compound; space group; system; method; remark; formation enthalpy [eV]
Mg2TiSiO6; Cm, monoclinic; neutral V_O defect (next to 1 Si), 30-atom host supercell, chemical potentials taken from the elemental phases; DFT-PBEsol; doubtful: it includes the strain energy of another functional's geometry; 5.79
ordered WS1.5Se0.5; Pmm2, orthorhombic; neutral S_Se defect, 24-atom host supercell, chemical potentials taken from the elemental phases; PBE+D3(BJ); -; -0.62
MgZn2O3; P3m1, trigonal; neutral V_O defect (site 5 of 6), 36-atom host supercell, chemical potentials taken from the elemental phases; DFT (r2SCAN); -; 4.21
Si4C3Ge; Amm2, orthorhombic; neutral C_i defect, 48-atom host supercell, chemical potentials taken from the elemental phases; DFT (LDA); doubtful: it includes the strain energy of another functional's geometry; 1.93
ordered Ge1.5Si1.5N4; Cc, monoclinic; neutral Si_Ge defect (site 1 of 3), 28-atom host supercell, chemical potentials taken from the elemental phases; PET-MAD-S 1.6 (machine-learned potential); -; -2.44
CsPbBr3; I4/mcm; neutral Pb vacancy, 30-atom cell, from the pure elements; DFT-PBE; doubtful: it includes the strain energy of another functional's geometry; 2.65
PtPd2; P-3m1, trigonal; neutral V_Pt defect, supercell of 24 atoms, under palladium-rich conditions; PET-MAD-S 1.6 (machine-learned potential); -; 1.05
IrWO5; Amm2, orthorhombic; neutral V_O defect (next to 2 W), 28-atom host supercell, chemical potentials taken from the elemental phases; DFT-PBEsol; -; 4.96
Co2PtNi3Si6; Pm, monoclinic; neutral V_Ni defect (site 2 of 3), 24-atom host supercell, chemical potentials taken from the elemental phases; DFT-PBEsol; doubtful: it includes the strain energy of another functional's geometry; 2.07
YAl2In2N5; R3m, rhombohedral; neutral N_i defect, 40-atom host supercell, chemical potentials taken from the elemental phases; PET-OMat-S (machine-learned potential); -; 1.35
InGa3AlAs5; Cm, monoclinic; neutral Al_Ga defect (site 2 of 3), 30-atom host supercell, chemical potentials taken from the elemental phases; DFT (r2SCAN); doubtful: it includes the strain energy of another functional's geometry; -0.34
rutile-type RuO2; -; neutral V_O defect, supercell of 24 atoms, under ruthenium-rich conditions; optB88-vdW; doubtful: it includes the strain energy of another functional's geometry; 1.98